LuIr2Al3 (space group P6/mmm); LAK; density of states N(E) averaged over approximately E_F ± 0.2 eV: 0.518 states/eV per atom
TaWS4 (space group P-6m2, hexagonal); vdW-DF-cx; average volume per atom: 18.2 Å3/atom
Mg3Cu2Se5 (space group R-3m); HSE06; density of states N(E) averaged over approximately E_F ± 0.2 eV: 0.609 states/eV per atom
MgZnPbSnS4 (space group P2/m, monoclinic), +2.4% uniaxial strain along [010]; BEEF-vdW; average volume per atom: 22.2 Å3/atom
Y2HfO5 (space group C2/c); PBE0+SOC; calculated E_g^dir: 7.083 eV
ordered Mg0.25Zn0.75O (space group P-4m2, tetragonal); r2SCAN; length of lattice vector a: 3.232 Å; c-axis length: 9.066 Å; volumetric mass density: 4.988 g/cm3; mean nearest-neighbour distance: 1.971 Å; shortest bond length from O to its first coordination sphere: 1.961 Å; distance from O to its farthest first-shell neighbor: 1.981 Å
Pb3Zn2S5 (space group C2/m, monoclinic); PET-OMAD-S (machine-learned potential); average volume per atom: 24.2 Å3/atom
CsRbSn2O3 (space group R-3m), at 3 GPa; r2SCAN+rVV10; average volume per atom: 22.2 Å3/atom
CoPb2I6 (space group C2/m, monoclinic); PBEsol (remark: doubtful: it includes the strain energy of another functional's geometry); enthalpy of formation: -0.57 eV/atom
YScCd (space group I4mm, tetragonal); HSE06; calculated band gap: 0.00 eV
Ga2Te3 (space group I4_1md, tetragonal), -0.75% biaxial strain in the (001) plane; HSE06; calculated band gap: 1.68 eV [expt.: unstrained Ga2Te3 (sphalerite type, F-43m): band gap = 1.1 eV]
CdPbSnSe3 (space group P3m1, trigonal), on the lattice of MgPbSnSe3; PBEsol; calculated band gap: 0.00 eV